Simulation summary

r2SCAN+rVV10 predicts that the thallium copper scandium sulfide Tl4Cu5Sc9S18 in P31m has a bulk modulus B0 of 42 GPa.
r²SCAN gives FeCo47Si23B in P1 a bulk modulus B0 of 230 GPa.
GGA-PBEsol gives the scandium tantalum carbide ScTa3C3 in I4132 a bulk modulus B0 of 236 GPa.
r²SCAN gives Mg3TaPt12 in P4/mmm a bulk modulus B0 of 221 GPa.